DFT results

When an O atom (bonded to 1 Ga and 3 Zn; to 2 Ga and 2 Zn without the defect; 1.98 Å from the defect) at interstitial H (charge +1; as a hydroxyl; nearest metals Zn at 2.3 Å, Zn at 2.4 Å, Ga at 2.5 Å, In at 2.9 Å and In at 2.9 Å) in amorphous InGaZnO_x (In/Ga/Zn molar ratio 2/1/3) is calculated with r2SCAN (remark: not checked against measurements; a learned potential made the glass; without the cell's charged background, about 0.2 eV higher per unit of positive charge; with the core hole its sign may differ), the initial-state O 1s core-level binding energy shift relative to the O average in the defect-free film is -0.30 eV and the O 1s binding energy shift without final-state effects, relative to the same atom in the absence of the defect is -0.74 eV.
When the bimolecular gas-phase exchange CuCl + Al(CH3)3 → Cu(CH3) + Al(CH3)2Cl is calculated with CCSD(T)//ωB97X-D3(BJ) (remark: not checked against measurements), the molar reaction enthalpy Δ_rH at T = 298 K is -33.6 kJ/mol.